OFR2 predicts that Au3 Cu3 Pt2 [P2/c, #13] (2/2 superlattice) has a calculated bandgap of 0.0 eV. BEEF-vdW predicts that anti-CdI2-type Ti2O has a volume per atom of 12 Å3/atom.